Simulation summary

Co1 La5 Sn1 [P4/mmm, no. 123], Rh dopant on a Co site, sublattice concentration 1/4 / hybrid DFT (HSE06) / DOS within ~0.4 eV of E_F: 0.912 states/eV per atom
Cu11Sb3 [Pm], neutral Cu vacancy (site 4 of 11), 28-atom cell / DFT (PBEsol) / DOS within ~0.4 eV of E_F: 0.271 states/eV per atom
N2 V1 Zr1 [I41/amd, no. 141], Co dopant on a vanadium site, sublattice concentration 1/8 / hybrid DFT (HSE06) (remark: not the ground state) / DOS within ~0.4 eV of E_F: 0.213 states/eV per atom / spin polarisation of the electronic states near the Fermi level: 21.56 % / net μ_spin per cell: 18.11 μ_B / largest single-site spin moment (m_max): 2.154 μ_B
Au1 Cd2 Ga1 O4 [Aem2, no. 39] / DFT (r2SCAN) / DOS within ~0.4 eV of E_F: 0.233 states/eV per atom
Al1 Ni4 V1 [C2/m, no. 12] / DFT (LDA) / DOS within ~0.4 eV of E_F: 0.845 states/eV per atom
Bi3Se3O [P63/m], Cl substituting for O, 1 in 4 / hybrid DFT (HSE06) (remark: doubtful) / DOS within ~0.4 eV of E_F: 0.254 states/eV per atom
IrRhNi2Al4 [P4/mmm], Cu substituting for Ni, 1 in 8 / DFT (r2SCAN) / DOS within ~0.4 eV of E_F: 0.370 states/eV per atom
LaTi2AlO6 [Pmc21], neutral Al vacancy, 40-atom cell / hybrid DFT (HSE06) / DOS within ~0.4 eV of E_F: 0.208 states/eV per atom
TiAu4Zn3 [P4/mmm], neutral Au vacancy, 32-atom cell / DFT (r2SCAN) / DOS within ~0.4 eV of E_F: 0.484 states/eV per atom
NbVFe2 [P4/mmm], neutral Nb vacancy, 32-atom cell / DFT (r2SCAN) (remark: doubtful) / DOS within ~0.4 eV of E_F: 0.855 states/eV per atom / spin polarisation of the electronic states near the Fermi level: 10.03 % / net μ_spin per cell: 18.82 μ_B / largest single-site spin moment (m_max): 2.478 μ_B
Al4 Co3 [R3m, no. 160] / optPBE-vdW / DOS within ~0.4 eV of E_F: 0.804 states/eV per atom / spin polarisation of the electronic states near the Fermi level: -32.01 % / largest single-site spin moment (m_max): 1.278 μ_B
Sr14CaMg [P4/mmm], neutral Ca-on-Sr antisite (site 3 of 5), 32-atom cell / DFT (PBEsol) / DOS within ~0.4 eV of E_F: 1.310 states/eV per atom
Al1 Ba3 O5 [I4/mcm, no. 140], Cd dopant on an Al site, sublattice concentration 1/8 / vdW-DF2 / DOS within ~0.4 eV of E_F: 0.978 states/eV per atom
Al4 Mo1 [Cm, no. 8], Bi dopant on an Al site (site 1 of 7), doped with 2.08% bismuth / hybrid DFT (HSE06) / DOS within ~0.4 eV of E_F: 0.180 states/eV per atom
Nb15In [Pm-3m] / hybrid DFT (HSE06) / DOS within ~0.4 eV of E_F: 0.882 states/eV per atom
Co2 Ga3 V1 [P4/mmm, no. 123], Si dopant on a Ga site (13-fold site), sublattice concentration 1/12 / SOGGA / DOS within ~0.4 eV of E_F: 0.702 states/eV per atom / spin polarisation of the electronic states near the Fermi level: 2.41 % / net μ_spin per cell: 0.836 μ_B / largest single-site spin moment (m_max): 0.196 μ_B
Mg1 Pd1 Si2 Sr1 [I-4m2, no. 119], neutral Pd-on-Mg antisite, calculated in a cell of 25 atoms / DFT (PBEsol) / DOS within ~0.4 eV of E_F: 0.408 states/eV per atom
Pd6 Sb1 Y1 [P4/mmm, no. 123], In dopant on a Sb site, sublattice concentration 1/4 / optPBE-vdW / DOS within ~0.4 eV of E_F: 0.426 states/eV per atom
Co2 Si3 V1 [R3m, no. 160], Pt dopant on a Co site (next to 7 Si and 1 V), sublattice concentration 1/8 / WC / DOS within ~0.4 eV of E_F: 0.359 states/eV per atom
Cu1 Ga1 O8 Sn3 [Cm, no. 8], neutral Sn-site vacancy (site 1 of 2), calculated in a cell of 26 atoms / DFT (PBEsol) / DOS within ~0.4 eV of E_F: 0.328 states/eV per atom
Ba3 O9 Ta2 Ti1 [P-3m1, no. 164] / TM / DOS within ~0.4 eV of E_F: 0.251 states/eV per atom
As2 Te2 Ti1 Zr1 [Imm2, no. 44], neutral Te-on-Ti antisite, calculated in a cell of 30 atoms / DFT (PBEsol) / DOS within ~0.4 eV of E_F: 0.302 states/eV per atom
TaMoRuPt [Pmmm] / DFT (r2SCAN) / DOS within ~0.4 eV of E_F: 0.710 states/eV per atom
Ba2GeTe5 [Cm], neutral Te interstitial, 32-atom cell / vdW-DF / DOS within ~0.4 eV of E_F: 0.199 states/eV per atom